When MgCa₂Li₄Si₂N₆ (C2/m) is calculated with r²SCAN+rVV10, the density is 2.85 g/cm³, the energy above competing phases is -12 meV/atom and the cohesive energy is 4.59 eV/atom. We ran r²SCAN+rVV10 on Sb2Se2S (Pnma) and found that its density is 5.45 g/cm³, its energy above competing phases is 5 meV/atom and its cohesive energy is 3.09 eV/atom. We ran r²SCAN+rVV10 on Al₂GaInO₆ (C2/m) and found that its density is 5.25 g/cm³, its energy above competing phases is 63 meV/atom and its cohesive energy is 5.66 eV/atom. When calcite calcium carbonate is calculated with r2SCAN meta-GGA, the density is 2.71 g/cm³, the energy above competing phases is -223 meV/atom and the cohesive energy is 6.08 eV/atom. In the lab, it shows a density of 2.71 g/cm³ (calcite, 298 K) and a cohesive energy of 2850 kJ/mol, or 5.908 eV per atom (standard enthalpy of atomisation). We ran r²SCAN+rVV10 on HgMg₂S₃ (Fdd2) and found that its density is 4.08 g/cm³, its energy above competing phases is 56 meV/atom and its cohesive energy is 3.42 eV/atom. When ordered Zr₀.₇₅Ti₀.₂₅N (R-3m) is calculated with r2SCAN meta-GGA, the density is 6.86 g/cm³, the energy above competing phases is 48 meV/atom, the cohesive energy is 7.02 eV/atom and the states at Fermi level is 0.34 per eV per atom. We ran r²SCAN+rVV10 on Pt₃Zr₃Sb₄ (I-43d) and found that its density is 10.72 g/cm³, its energy above competing phases is 37 meV/atom and its cohesive energy is 5.66 eV/atom. When Pb₄SeBr₆ (Cm) is calculated with r²SCAN+rVV10, the density is 6.82 g/cm³, the energy above competing phases is 23 meV/atom and the cohesive energy is 3.14 eV/atom. When Pb4SeBr6 (orthorhombic, Imm2) is measured, the density is 6.84 g/cm³ (experimental, not from X-rays). We ran r2SCAN meta-GGA on half-Heusler NiZrSb and found that its density is 7.90 g/cm³, its energy above competing phases is 37 meV/atom, its cohesive energy is 4.99 eV/atom and its states at Fermi level is 0.55 per eV per atom. When Nb2Ni3Ga (P63/mmc) is calculated with r2SCAN meta-GGA, the density is 8.96 g/cm³, the energy above competing phases is 23 meV/atom, the cohesive energy is 5.28 eV/atom and the states at Fermi level is 0.90 per eV per atom. We ran r2SCAN meta-GGA on Al₄FeMn (Cmmm) (no spin) and found that its density is 4.76 g/cm³, its cohesive energy is 3.86 eV/atom and its states at Fermi level is 1.401 per eV per atom. We ran r2SCAN meta-GGA on Al₂Ru₃B₂ (Cmmm) and found that its density is 8.08 g/cm³, its energy above competing phases is 81 meV/atom, its cohesive energy is 6.00 eV/atom and its states at Fermi level is 0.35 per eV per atom. When W2B3 (Imm2) is calculated with r2SCAN meta-GGA, the density is 13.70 g/cm³, the energy above competing phases is 73 meV/atom, the cohesive energy is 7.20 eV/atom and the states at Fermi level is 0.25 per eV per atom. When Na2AuSb2 (Cmcm) is calculated with r²SCAN+rVV10, the density is 6.04 g/cm³, the cohesive energy is 2.65 eV/atom and the states at Fermi level is 0.26 per eV per atom. We ran HSEsol on In₈Cu₇PbTe₁₆ (I-4) and found that its density is 6.07 g/cm³ and its energy above competing phases is 68 meV/atom. We ran r2SCAN meta-GGA on CuNa₂KO₂ (I4mm) and found that its density is 2.98 g/cm³, its energy above competing phases is 7 meV/atom and its cohesive energy is 3.33 eV/atom.